| formula | space group | theory | result |
|---|---|---|---|
| Na2SrCl4 | Cmcm | r2SCAN+rVV10 shifted to the HSE06 gap | direct absorption edge (α = 1 μm⁻¹) 6.52 eV; calculated blueshift of the absorption onset from the bandgap 0.04 eV; direct absorption edge (α = 10 μm⁻¹) 7.36 eV; coefficient of direct absorption for 589 nm light 0.00 per μm; η_max of an ideal 0.5 μm thick solar cell (direct transitions only) 0.0 % |
| C8H12N6O4 | P21/c | r2SCAN+rVV10 | valence-band hole effective mass at an angle of 11° to a 11 m_0; b-axis hole effective mass 16 m_0; m_h at 11° to the (001) plane normal 20 m_0 |
| TaMo | P21/m | DFT (r2SCAN) | minimum Mo–Mo interatomic distance 2.72 Å; nearest-neighbour Ta–Mo distance 2.74 Å |
| YAgSnS3 | C2/m | hybrid DFT (HSE06) | calculated band gap 1.5 eV |
| YSc2NiCu2Al3 | Amm2 | DFT (r2SCAN) | worst-axis resistivity scaling figure of merit ρ_0 × λ 16.0 ×10⁻¹⁶ Ω m² |
| Ba2TaAs3 | Cmcm | r2SCAN+rVV10 | calculated electronic band gap E_g with SOC included 0.00 eV |
| C11H9AuCl3N | P-1 | r2SCAN+rVV10 | number of electrons in occupied 2p states per N atom 3.5; barycentre of the filled part of the N 2p band referenced to the valence band edge E_v -5.69 eV; number of electrons in occupied 1s states per H atom 0.7; barycentre of the filled part of the H 1s band referenced to the valence band edge E_v -5.42 eV; number of electrons in occupied 5d states per Au atom 9.0; barycentre of the filled part of the Au 5d band referenced to the valence band edge E_v -4.12 eV |
| Ba3CeTh2P6 | C2/m | r2SCAN+rVV10 | volume per atom 29 Å3/atom |